Simulation summary

CdGa3MgO8Sc in R3m / SevenNet-l3i5 (machine-learned potential) / wavenumber of the lowest-lying optical phonon at the Brillouin zone centre (negative if imaginary) 111.4 1/cm
FeMn6Pt in Cmcm / PBEsol (remark: doubtful) / volume 11.4 Å³ per atom